DFT results

HSE06 at r²SCAN's lattice predicts that the oxygen–selenium complex (O(i)–Se(Si)) in Si (silicon) (Cs geometry, charge q = +1) has a mean distance from O to 2 Si neighbours (for the defect's O, 64-site cell, one k-point) of 1.611 Å.
RPBE at r²SCAN's lattice gives the oxygen–boron complex (O(C)–B(C)) in 4H-silicon carbide (P6_3mc) (4H polytype, -1 charge state, C1 symmetry) a mean distance from O to 2 Si neighbours (for the defect's O) of 1.683 Å and a mean distance from B to 4 Si neighbours (for the defect's B) of 1.952 Å.